Calculated properties

compound & symmetry & functional & result \\
\hline
Cs2VBr4F2 & #12 & r2SCAN+U+rVV10 & magnitude of e²qQ/h at the V site 1.90 MHz; highest ν_NQR(V) 0.407 MHz; principal component of the electric field gradient at the bromine site 26.7 ×10²¹ V/m²; quadrupole asymmetry parameter for bromine 0.08; magnitude of e²qQ/h at the Br site 200 MHz; highest ν_NQR(Br) 99.9 MHz \\
D019 NbCo3 & - & r²SCAN & magnitude of e²qQ/h at the Co site 42.9 MHz; highest ν_NQR(Co) 9.04 MHz \\